DFT results

Within r²SCAN, marcasite-type As2Ru (+1.5% [010] uniaxial strain) is found to have a lowest q = 0 optical phonon frequency ν_opt (minus sign if imaginary) of 133.7 cm^-1.
Mo2TiN3 (P2/m) was studied in GGA-PBE, where its mean bond length between the Mo site and its 6 nearest neighbours equals 2.170 angstrom.
HgZn7Te8 (Pm) (-1.5% biaxial strain in the (010) plane) was studied in r²SCAN, where its electron band mass equals 0.10 mₑ.
S4TiZr (R-3m) was studied in AM05, where its density of states N(E) averaged over approximately EF ± 0.2 eV equals 0.451 states/eV per atom.
Within r²SCAN, η-AuSn4 (Ccce) is found to have a density of states N(E) averaged over approximately EF ± 0.2 eV of 0.411 states/eV per atom.
Within r²SCAN, KSrLaTeO6 (F-43m) (remark: doubtful) is found to have a harmonic mean of the directional hole effective masses of 1.772 mₑ.
C3GeSi4 (P-43m) (+2% [111] uniaxial strain) was studied in MACE-MPA-0 (machine-learned potential), where its atomic volume equals 13 Å3/atom.
C2Ge3Pb2Si3 (R3m) (constrained to the Sn2Si3C2Ge3 lattice) was studied in GGA-PBE, where its density of states N(E) averaged over approximately EF ± 0.2 eV equals 0.196 states/eV per atom.
Within GGA-PBEsol, AlInSb2 (P-4m2) (-1% [100] uniaxial strain) is found to have a length of lattice vector c of 6.365 angstrom, a ρ_calc of 5.048 g cm⁻³, an avg. NN distance rNN of 2.711 angstrom, a shortest Al–X distance (X in the first shell) of 2.679 angstrom, a largest Al–ligand distance in the first coordination shell of 2.687 angstrom and a strain averaged over the two transverse directions of 0.274 %.
Within r2SCAN+D4, In2O3 (C2/m) (biaxially strained by +2% in the (100) plane) (remark: doubtful) is found to have a harmonic mean of the directional hole effective masses of 2.158 mₑ.
Within SevenNet-0 (machine-learned potential), PbTi2HfO6 (R32) is found to have an atomic volume of 12 Å3/atom.
Within EAM (force field), Fe8Ni3Pt (P-3m1) (+0.75% [0001] uniaxial strain) is found to have an atomic volume of 12 Å3/atom.
Within PBE+D3(BJ), As8Te9 (R-3m) (biaxially strained by -0.5% in the (0001) plane) is found to have an atomic volume of 26 Å3/atom.
Within AM05, LaNbO6Pb2 (C2/m) is found to have a formation energy per atom of -2.3 eV atom⁻¹.
AsIn3Sb2 (P3m1) was studied in GGA-PBE (remark: doubtful), where its density of states N(E) averaged over approximately EF ± 0.2 eV equals 0.036 states/eV per atom.
Within GGA-PBE, Li2NbBiO6 (R-3) (+2.25% biaxial strain in the (0001) plane, other dimensions held) is found to have a harmonic mean of the directional hole effective masses of 2.324 mₑ, an elastic strain energy of 8.589 meV atom⁻¹ and a half-trace of the in-plane stress tensor (compression negative) of 5.490 GPa.